Simulation summary

| Formula | Space group | Case | Method | Result | experiment |
|---|---|---|---|---|---|
| In$_5$AlP$_6$ | Cm | -2% axial strain in the [001] direction | GGA-PBEsol | atomic volume 24 A^3/atom | - |
| Pb$_2$SnGeF$_8$ | P4mm | - | rVV10 | atomic volume 16 A^3/atom | - |
| ThOs$_2$Si$_2$ | I4/mmm | - | r²SCAN | atomic volume 17 A^3/atom | - |
| greenockite (CdS) | - | - | HSE06@PBE | computed band gap 2.1 eV | band gap = 2.5 eV (wurtzite, bulk) |